- Zr2NiAl4Si2 in I4/mmm: PBE net spin moment 0.00 μB/atom
- InLiI4 in C2: PBE net spin moment 0.00 μB/atom
- NbRuK2O6 in Fm-3m: r2SCAN net spin moment 0.00 μB/atom
- Mo3KSe3 in P6_3/m: HSE06 net spin moment 0.00 μB/atom